First-principles data

crystal, space group, case, theory, result
In3TeSe2, P6_3cm, -, hybrid DFT (HSE06), "calculated smallest direct band-gap energy Eg,dir 0.91 eV; calculated Eg (with SOC) 0.85 eV"
NiPd3Si4, Pmc21, "(120) surface, no spin", DFT (r2SCAN), surface energy per unit area 1.26 J/m²